When Ta7Fe [Im-3m] is calculated with DFT (PBEsol), the theoretical band gap is 0.00 eV.